Calculations on URuB4 (Cmmm, No. 65) with LDA yield a depth of absorption at 30.4 nm by TDDFT of 22.5 nm, a depth of absorption at 58.4 nm by TDDFT of 7.4 nm, a reflectance at 30.4 nm by TDDFT of 2.12 % and a reflectance at 58.4 nm by TDDFT of 20.3 %.
Calculations on LiTiIn2 (P4/mmm, No. 123) with r²SCAN yield a formation energy of -0.3 eV/atom.
With HSE06, we obtain for SrMgSi (Pnma, No. 62) a calculated least direct gap of 0.37 eV.
With r2SCAN+rVV10, we obtain for elpasolite Cs2NaLaCl6 (Fm-3m, No. 225) a volume of 32 Å³/atom.
With HSE06, we obtain for clinocervantite (SbO2) a magnetic moment of 0.0 μB/atom.
With r2SCAN, static, by perturbation theory, we obtain for Li2HgSiTe4 (I-4, No. 82) a powder-averaged static d of 55.16 pm/V and a largest static d for like polarisations of 75.36 pm/V.
With PBEsol, we obtain for cubic Laves phase LaAl2 (Fd-3m) a magnetic moment of 0.0 μB/atom.
With at 0 K, r2SCAN, we obtain for Li2GeBr4 (Fmm2) a largest clamped Pockels coefficient r of 51.66 pm/V, a largest clamped n³r of 612.4 pm/V and a clamped n³r over the permittivity along the field in the best direction of 27.25 pm/V.